CuRuTaTi in F-43m, cubic; r²SCAN; lowest zone-center optical phonon frequency (negative if imaginary): 128.2 cm-1
InN2Sc in R-3m, rhombohedral; LDA (remark: doubtful: it includes the strain energy of another functional's geometry); formation enthalpy: -1.09 eV per atom
Hf4Zr2C3N3 in Cm; PBE; average DOS within approximately ±0.4 eV of the Fermi level: 0.234 states/eV per atom
Ga2In3N6Sc in C2/m, monoclinic, [001] axis strained uniaxially by +3%; MACE-MPA-0 (machine-learned potential); average volume per atom: 11.8 A^3/atom
ScSbSe3 in R3m, at 8 GPa; PBEsol; average volume per atom: 21.2 A^3/atom
AlN; r²SCAN; crystallographic density Dx: 3.277 g/cm^3; ⟨dNN⟩: 1.887 angstrom; a-axis length: 3.105 angstrom; c lattice constant: 4.975 angstrom; average distance from the Al site to its 4 nearest neighbors: 1.890 angstrom; vs measured: density 3.26 g/cm³ (point group 6mm), a = 3.112, c = 4.98 Å
Li2TaNbO6 in Amm2; PBEsol; reciprocal of the direction-averaged inverse hole effective mass: 3.228 m_0
Zn2SnHfO6 in R3, on the lattice of Zn2SnGeO6; PBE; ⟨dNN⟩: 1.974 angstrom; average distance from the Hf site to its 6 nearest neighbors: 2.065 angstrom
CaGaGeH in P3m1, trigonal, +2% biaxial strain in (0001), no Poisson relaxation; revPBE; me*: 0.21 m_0
KLaO6Zr2 in I-42m, tetragonal, biaxial ε∥ = -1.2%, (001) plane; HSE06@PBE; theoretical energy gap: 5.77 eV
Cd2SSe in P-4m2; PBEsol (remark: without LO-TO splitting); ω_max(Γ): 251 cm-1
CsBiO2 in R-3m; GW (G₀W₀@PBE); theoretical energy gap: 1.31 eV